Simulation summary

[HSE06+D3] Ga2 S3 Te2 (space group C2/m, No. 12) (remark: doubtful): me* = 0.43 m_e
[r²SCAN+D3(BJ)] Al2 Se4 Zn1 (space group R-3m, No. 166), +2% biaxial strain in the (0001) plane: me* = 0.18 m_e
[r²SCAN] Li14P2N6O3 (space group P-3), +1.2% biaxial strain in the (0001) plane: me* = 0.66 m_e
[r²SCAN] t-HfO2, -1.6% uniaxial strain along [110]: me* = 0.91 m_e